First-principles data

- amorphous InGaZnO4 of low density (5.24 g/cm³), H atom (neighbours Ga at 1.65 Å (which has 3 O), Zn at 1.76 Å (3 O); nearest O at 2.56 and 2.62 Å) at an O vacancy holding one H (charge -1; as H on metal; the missing O was bonded to 1 In, 1 Ga and 1 Zn; nearest metals Ga at 1.8 Å, Zn at 2.1 Å, In at 2.3 Å, Zn at 2.9 Å and Zn at 3.2 Å): LAK on r²SCAN geometries (remark: such values missed their lab check, which had only other elements; a learned potential made the glass; it may ionize in a larger cell; metals trap two of the electrons, and in HSE06 such forms are almost never as stable as charge +1) ²H quadrupole coupling constant C_Q 0.082 MHz, quadrupole asymmetry parameter η 0.18
- amorphous In-Ga-Zn oxide (In:Ga:Zn = 3:1:1), H atom (of a hydroxyl; nearest O at 0.992 and 1.63 Å; its O has In at 2.12 Å (which has 7 O), In at 2.18 Å (6 O)) at interstitial H (charge +1; as a hydroxyl; nearest metals In at 2.4 Å, In at 2.8 Å, Zn at 2.8 Å, In at 2.8 Å and In at 2.9 Å): HSE06 on r²SCAN geometries (remark: such values missed their lab check, which had only other elements; a learned potential made the glass) ²H quadrupole coupling constant C_Q 0.207 MHz, quadrupole asymmetry parameter η 0.01
- amorphous In-Ga-Zn oxide (In:Ga:Zn = 4:1:1), H atom (neighbours Ga at 1.78 Å (which has 4 O), In at 1.84 Å (5 O); nearest O at 2.47 and 2.48 Å) at an O vacancy holding one H (charge -1; as H on metal; the missing O was bonded to 1 In and 2 Ga; nearest metals Zn at 1.7 Å, In at 1.8 Å, In at 2.3 Å, In at 2.4 Å and Ga at 3.5 Å): r²SCAN (remark: such values missed their lab check, which had only other elements; a learned potential made the glass; metals trap two of the electrons, and in HSE06 such forms are almost never as stable as charge +1) ²H quadrupole coupling constant C_Q 0.071 MHz, quadrupole asymmetry parameter η 0.16
- amorphous In-Ga-Zn oxide (In:Ga:Zn = 5:1:6), H atom (neighbours Ga at 1.67 Å (which has 3 O), In at 1.87 Å (4 O); nearest O at 2.72 and 2.73 Å) at an O vacancy holding two H (charge +2; as one H on metal and a hydroxyl; the missing O was bonded to 2 In and 1 Ga; nearest metals Ga at 1.7 Å, In at 2.1 Å, Zn at 3.2 Å, In at 3.3 Å and Zn at 3.4 Å): LAK on r²SCAN geometries (remark: such values missed their lab check, which had only other elements; a learned potential made the glass) ²H quadrupole coupling constant C_Q 0.073 MHz, quadrupole asymmetry parameter η 0.32
- In-Ga-Zn oxide (amorphous, 1:3:2 metal atomic ratio), H atom (neighbours Zn at 1.63 Å (which has 3 O), Ga at 1.77 Å (5 O); nearest O at 2.52 and 2.61 Å) at an O vacancy holding one H (charge -1; as H on metal; the missing O was bonded to 1 In, 1 Ga and 2 Zn; nearest metals Ga at 1.5 Å, Zn at 1.9 Å, Zn at 2.6 Å, In at 2.7 Å and Ga at 3.6 Å): LAK on r²SCAN geometries (remark: such values missed their lab check, which had only other elements; a learned potential made the glass; it may ionize in a larger cell; metals trap two of the electrons, and in HSE06 such forms are almost never as stable as charge +1) ²H quadrupole coupling constant C_Q 0.071 MHz, quadrupole asymmetry parameter η 0.27
- amorphous In-Ga mixed oxide with a molar In-to-Ga ratio of 3:1, H atom (neighbours Ga at 1.76 Å (which has 2 O), In at 2.05 Å (5 O); nearest O at 2.72 and 2.77 Å) at an O vacancy holding one H (charge -1; as H on metal; the missing O was bonded to 3 In and 1 Ga; nearest metals In at 2.1 Å, Ga at 2.2 Å, In at 2.5 Å, In at 2.7 Å and In at 3.7 Å): r²SCAN (remark: such values missed their lab check, which had only other elements; a learned potential made the glass; it may ionize in a larger cell; metals trap two of the electrons, and in HSE06 such forms are almost never as stable as charge +1) ²H quadrupole coupling constant C_Q 0.052 MHz, quadrupole asymmetry parameter η 0.11
- amorphous form of Ga₂O₃, H atom (neighbours Ga at 1.63 Å (which has 4 O), Ga at 1.95 Å (4 O); nearest O at 2.38 and 2.40 Å) at an O vacancy holding two H (charge +2; as one H on metal and a hydroxyl; the missing O was bonded to 3 Ga; nearest metals Ga at 1.8 Å, Ga at 1.9 Å, Ga at 2.2 Å, Ga at 2.8 Å and Ga at 2.9 Å): r²SCAN (remark: such values missed their lab check, which had only other elements; a learned potential made the glass) ²H quadrupole coupling constant C_Q 0.058 MHz, quadrupole asymmetry parameter η 0.54
- In-Ga-Zn oxide (amorphous, 1:1:4 metal atomic ratio), H atom (neighbours Ga at 1.68 Å (which has 3 O), Zn at 1.73 Å (3 O); nearest O at 2.79 and 2.85 Å) at an O vacancy holding one H (charge +1; as H on metal; the missing O was bonded to 1 Ga and 2 Zn; nearest metals Ga at 1.7 Å, Zn at 1.9 Å, Zn at 2.9 Å, Ga at 3.4 Å and Zn at 3.4 Å): r²SCAN (remark: such values missed their lab check, which had only other elements; a learned potential made the glass) ²H quadrupole coupling constant C_Q 0.063 MHz, quadrupole asymmetry parameter η 0.36